Simulation summary

Task: estimate the r2SCAN meta-GGA result for fluorine substituting for oxygen neighboring fluorine in an interstitial position (F$_\text{O}$–F$_\text{i}$) in m-hafnium dioxide (minimum-energy configuration at every charge state) (remark: not checked against measurements).
Answer: V$_{rel}$ (q = 0) 1.0 Å3, slope of the defect formation energy versus biaxial strain in the (001) plane (tensile positive) for charge state 0 29 meV/% and strain coefficient of the formation energy for uniaxial stress along [100], tension positive, charge state q = 0 37 meV/%

Q: What does HSE06 on r2SCAN geometries give for an O atom (of a hydroxyl; neighbours Zn at 2.01 Å (which has 4 O), Zn at 2.06 Å (5 O), In at 2.45 Å (6 O); H at 0.975 Å; 0.98 Å from the defect) at interstitial H (charge -1; as a hydroxyl; nearest metals Ga at 2.4 Å, Zn at 2.5 Å, Zn at 2.5 Å, In at 2.6 Å and In at 3.1 Å) in amorphous InGaZnO4 of low density (5.24 g/cm³) (remark: such values missed their lab check; a learned potential made the glass; metals trap two of the electrons, and in HSE06 such forms are almost never as stable as charge +1; includes a lasting rearrangement of the glass)?
A: The nuclear quadrupole coupling constant C_Q of ¹⁷O is -6.06 MHz and the η$_Q$ is 0.01.

Q: What does ωB97X-D3(BJ) give for gaseous NiCl2(AsH3) (name: (arsine)dichloronickel)?
A: The Hirshfeld charge of the nickel atom is 0.27 e, the per-atom Cl Hirshfeld charge is -0.29 e, the Hirshfeld charge on the arsine ligand is 0.31 e, the Hirshfeld spin population ρ$_{spin}$(Ni) is 1.61, the Hirshfeld spin population on each Cl atom is 0.14 and the Hirshfeld spin population on the arsine ligand is 0.12.

Task: estimate the r2SCAN meta-GGA result for C40 tantalum disilicide (space group P6$_2$22) (remark: not checked against measurements).
Answer: Fermi surface area (both spin channels included) 15.5 Å⁻², ⟨v$_F$⟩ 5.40 ×10⁵ m/s and electronic density of states at the Fermi energy, N(E$_F$) 0.304 states/(eV atom)